Calculated properties

| crystal | symmetry | case | functional | remark | result |
|---|---|---|---|---|---|
| AlO$_6$SbSn | P$\bar{3}$1c | V$_{Sb}$ | DD-RSH-CAM | - | (1-/0) charge transition level above the VBM 3.34 eV; (1-/0) charge transition level below the CBM 1.64 eV; (2-/1-) charge transition level above the VBM 3.85 eV; (2-/1-) charge transition level below the CBM 1.12 eV; (5-/2-) charge transition level above the VBM 4.41 eV; (5-/2-) charge transition level below the CBM 0.57 eV |
| B-O$_5$Ta$_2$ | - | P$_{i}$ | r²SCAN with HSE06 band edges | further charges may be stable | (3+/5+) charge transition level above the VBM 2.98 eV; (3+/5+) charge transition level below the CBM 1.71 eV; (1-/3+) charge transition level above the VBM 3.94 eV; (1-/3+) charge transition level below the CBM 0.75 eV; (3-/1-) charge transition level above the VBM 4.55 eV; (3-/1-) charge transition level below the CBM 0.14 eV |
| BiSbTe$_3$ | P2/m | V$_{Sb}$ | r²SCAN+rVV10 with HSE06 band edges | further charges may be stable | (3-/1+) charge transition level above the VBM 0.05 eV; (3-/1+) charge transition level below the CBM 0.58 eV |
| wurtzite BeSe | - | Ga$_{Be}$ | DD-RSH-CAM | - | (0/1+) charge transition level above the VBM 3.31 eV; (0/1+) charge transition level below the CBM 1.27 eV; (1-/0) charge transition level above the VBM 3.35 eV; (1-/0) charge transition level below the CBM 1.22 eV |